DFT results

According to DD-PBE0 on HSE06 geometries, Os(i) in silicon-I (charge -1, spin 1/2, about D2d symmetry, nucleus: Si with 4 Si at 2.35 to 2.36 Å, 4.49 Å from the atom with the most spin, mean of 8 alike) (remark: the isotropic part lacks core polarization) has a ²⁹Si a_iso of -20.2 MHz and an A_dip(²⁹Si) (A∥ = A_iso + 2A_dip) of -1.27 MHz.
At the LAK + Landauer transport level, an interstitial C solute at the asymmetric Σ75 CSL boundary (3 -4 0)/(2 -11 10) (misorientation angle 52.2°) in CsCl-structure NiAl (site ranked 14 of 108 from the most stable by a learned potential, 0.81 solute atoms per nm²) (remark: the same calculation in r2SCAN missed its lab check on pure metals' clean boundaries; may depend on the cell's size; may not be converged) shows an excess specific resistance relative to the clean boundary of 0.040 fΩ m², a specific resistance of 0.818 fΩ m², a mean electron reflection probability for incidence from the (3 -4 0) grain of 45.4 %, a mean electron reflection probability for incidence from the (2 -11 10) grain of 46.0 % and an areal Landauer conductance of 0.5588 ×10¹⁵ S/m².
At the HSE06 level, Mo on Hf's site in monoclinic HfO2 (space group P21/c) (in its lowest form at each charge) (remark: the supercell may bias an open shell's anisotropy; not checked against measurements) shows a lowest principal value of the defect elastic dipole, q = +1, Fermi energy at the valence-band maximum (expansion positive) of -10.3 eV, an intermediate principal value of the elastic dipole tensor (positive = expansive) for charge state +1, Fermi level at the VBM of -5.8 eV and a largest principal elastic dipole component, q = +1, Fermi level referenced to and set at the VBM (positive sign for lattice dilation) of -3.2 eV.
At the PBEsol level, the (31-44) twin interface in Zr (hcp) (remark: the same calculation in r2SCAN missed its lab check; a lower structure may exist; may depend on the cell's size; the boundary is a wide layer) shows a GB energy of 0.652 J/m².
According to harmonic transition-state theory on r2SCAN+rVV10//rev-vdW-DF2, CH3CH* → CH3C* + H* on Si-terminated HfSi(210) (b < c < a) (remark: the same calculation in rev-vdW-DF2 missed its lab check on barriers) has a log10 kf(200 °C) in s⁻¹ of 2.2, a log10 kf(300 °C) in s⁻¹ of 4.1, a log10 kf(400 °C) in s⁻¹ of 5.5 and a log10(k_rev/s⁻¹) at 300 °C, per site at unit coverages of 6.8.
At the r²SCAN level, a Zn atom (neighbours O at 1.86, 1.88 and 1.91 Å; nearest metal Zn at 2.74 Å; 2.52 Å from the defect) at an O vacancy (charge +2; the missing O was bonded to 1 In, 1 Ga and 2 Zn; nearest metals Zn at 1.9 Å, Ga at 2.1 Å, Zn at 2.5 Å, In at 3.0 Å and Ga at 3.1 Å) in amorphous-phase InGaZnO4 (remark: not checked against measurements; a learned potential made the glass; without the cell's charged background, about 0.2 eV higher per unit of positive charge; with the core hole its sign may differ) shows an initial-state ΔBE(Zn 1s) vs. the Zn mean in the defect-free film of 1.31 eV and an initial-state Zn 1s core-level binding energy shift relative to the same atom in the defect-free structure of 0.85 eV.
According to r2SCAN-D4//ωB97X-D3(BJ), the gas-phase dissociative ionization e⁻ + RhCp(C2H4)(CO) → RhCp(C2H4) + CO⁺ + 2 e⁻ (remark: not checked against measurements) has a thermochemical threshold at 0 K of 16.27 eV.
According to harmonic transition-state theory on optB88-vdW//rev-vdW-DF2, Al–Cl bond cleavage (Al(CH3CH(CH2)CH3)3Cl* → Al(CH3CH(CH2)CH3)3* + Cl*) on the Al/Sc termination of Al3Sc(111) (remark: the same calculation in rev-vdW-DF2 missed its lab check on barriers; only an estimate, as no saddle converged) has a log10 kf(200 °C) in s⁻¹ of 10.7, a log10 kf(300 °C) in s⁻¹ of 11.1, a log10 kf(400 °C) in s⁻¹ of 11.3 and a log10(k_rev/s⁻¹) at 300 °C, per site at unit coverages of 8.0.
According to transition-state theory on rev-vdW-DF2//r2SCAN+rVV10, the reaction [C4H9O3P]H* + Ru(EtCp)2 → [C4H9O3P]Ru(EtCp)* + EtCpH (Ru(EtCp)2 = bis(ethylcyclopentadienyl)ruthenium) at a full inhibitor layer of butylphosphonic acid (bound by BuPO3H2 → PC4H10O3* + ½ H2; 5.4 per nm²) on bare Cu(111) (1.48 nm² cell, gas at 10 Pa) (remark: not checked against measurements; from a constrained structure, not a true saddle; with estimated vibrations) has a log10(k/s⁻¹) from the adsorbed state at 250 °C of -50.1.
According to r2SCAN+rVV10, Y-for-Se substitution in a freestanding 2H-phase MoSe2 monolayer has an equilibrium charge state at midgap of 0.00 e.
According to RPBE//r2SCAN+rVV10, the reaction BH3(g) → BH2* + H* (dissociative adsorption; BH2 goes to the C atom and H to the Si atom) at two bonded surface atoms (bare Si and bare C) on otherwise hydrogen-covered 4H-SiC(11-20) (1.07 nm² cell) (remark: not checked against measurements) has a reaction energy from separated reactants to product of -2.44 eV.
At the r2SCAN+rVV10 level, a freestanding (001)-oriented ZrO2 thin film 8 cation layers thick, cut from the ferroelectric orthorhombic Pca2_1 phase (polar axis c, 1×2 cell, with 1 × (O²⁻ added on the positive face and O²⁻ taken off on the negative face) per 53 Å² cell) (remark: not checked against measurements) shows a mean cation q_Bader (cation layer 1 from the +P face) of 2.59 e, a mean cation q_Bader (cation layer 2 from the +P face) of 2.67 e, a mean cation q_Bader (cation layer 3 from the +P face) of 2.68 e, a mean cation q_Bader (cation layer 4 from the +P face) of 2.68 e, a mean cation q_Bader (cation layer 5 from the +P face) of 2.68 e and a mean cation q_Bader (cation layer 6 from the +P face) of 2.68 e.